Computed values

- ScGaTa2O8 (Cm): PBEsol electron band mass 1.08 m_e
- nitrogen (C2/m): HSE06+D3 electron band mass 2.14 m_e
- C6H4ClNO (P21), -2% equibiaxial strain in (100): rVV10 (remark: doubtful) electron band mass 2.58 m_e
- AgNaH2S2 (Pm): r2SCAN electron band mass 0.31 m_e
- Al2GaIn3As6 (Cm): vdW-DF-cx electron band mass 0.03 m_e
- CuCNS (P63mc), +1.12% shear strain between [0001] and [11-20]: HSE06 electron band mass 0.79 m_e
- Ba3GeSe4 (P4/mmm), cell parameters taken from Ba3GeS4: PBEsol electron band mass 0.20 m_e
- Zn2Sn4Se5Te (P3m1): LDA (remark: doubtful) electron band mass 0.61 m_e